Simulation summary

We ran r²SCAN on orthorhombic Zr₂CuAl₅ [Pbam, #55] and found that its absorption cross section per particle volume (C_abs/V) for a small sphere immersed in water, 400 to 700 nm is 12 μm²/μm³ and its absorption cross section per particle volume (C_abs/V) for a small sphere immersed in water, 700 to 1350 nm is 6.6 μm²/μm³.
We ran r²SCAN on Na2LaYO4 [P2/m] and found that its energy above the convex hull is 50 meV per atom, its E_coh is 5.62 eV atom⁻¹ and its mass density is 4.69 g/cm³.
We ran r²SCAN on orthorhombic LuPtGe [Pnma, #62] and found that its C11 is 207 GPa, its C12 is 71.7 GPa, its C13 is 81.8 GPa, its C22 is 243 GPa, its C23 is 151 GPa and its C33 is 234 GPa.
We ran r²SCAN on monoclinic Ca₄RuZn [C2/c, #15] and found that its real part of the dielectric function at 633 nm is -9.4 and its imaginary relative permittivity (2nk) at 633 nm is 12.
When tetragonal YRh₄B₄ [P4₂/n, #86] is calculated with r²SCAN, the ⟨ε2^inter⟩ (800–2500 nm) is 29.
We ran r²SCAN+rVV10 on Rb3AuS2 [R-3c] and found that its 4p-projected electron count per Rb site in the occupied bands is 6.0, its occupied Rb 4p band centre relative to the VBM is -10.73 eV, its 5d-projected electron count per Au site in the occupied bands is 9.6, its occupied Au 5d band centre relative to the VBM is -3.14 eV, its 3p-projected electron count per S site in the occupied bands is 5.2 and its occupied S 3p band centre relative to the VBM is -1.26 eV.
We ran r²SCAN+U on triclinic rubidium hexafluorocobaltate(III) (Rb₃CoF₆) [P-1, #2] and found that its average volume of rubidium atoms by Bader partitioning is 25.9 Å3, its average volume of cobalt atoms by Bader partitioning is 7.2 Å3 and its average volume of fluorine atoms by Bader partitioning is 16.1 Å3.
When η-Ti₄Fe₂O is calculated with r²SCAN, the color coordinate L* is 77, the CIELAB a* (+ red, − green) is 1, the CIE b* is -1 and the CIE 1976 a,b chroma is 1.